Computed values

H3Si-OSiH3 molecule; CCSD(T) (PySCF, basis: cc-pwCVTZ, core: correlated); reaction energy with a CF radical: -1.800 eV
a Σ11(113) grain boundary in Cu with O in hole 1, in a 2-fold cell; r2SCAN (our DFT code, on a learned potential's structure, mesh ang: 32); per-defect segregation energy: -0.68 eV; GB energy: -0.16 J m⁻²
Ru (10-12) GB decorated with S on the contracted substitutional site; DFT (r2SCAN); per-defect segregation energy: -1.79 eV; GB energy: -0.66 J m⁻²; excess volume: 0.620 Å; area-specific resistance (ASR): 0.504 fΩ m²
O-doped Mo Σ5(310) GB (interstitial site 1); r2SCAN (our DFT code, on a learned potential's structure, cutoff ev: 520, mesh ang: 32, transmission mesh ang: 130); area-specific resistance (ASR): 1.017 fΩ m²
Σ17(530) Cu GB with S_Cu at the tight site; r2SCAN (VASP, on a learned potential's structure, cutoff ev: 450, mesh ang: 45); per-defect segregation energy: -1.14 eV; GB energy: 0.45 J m⁻²
Σ11(113) Mo grain boundary with C segregated to interstitial site 1; r2SCAN (CP2K, on a learned potential's structure, transmission mesh ang: 130); area-specific resistance (ASR): 0.891 fΩ m²
the insertion of GaCl into H3Si-SiH3; CCSD(T) at the basis limit; insertion barrier ΔE‡: 182.38 kJ mol⁻¹; energy of reaction: -16.60 kJ mol⁻¹; ΔE_ST of the inserting species: 354.45 kJ mol⁻¹
a Σ5(310) grain boundary in Cu with C in hole 2; LDA (CP2K, on a learned potential's structure, mesh ang: 28, transmission mesh ang: 130); area-specific resistance (ASR): 0.614 fΩ m²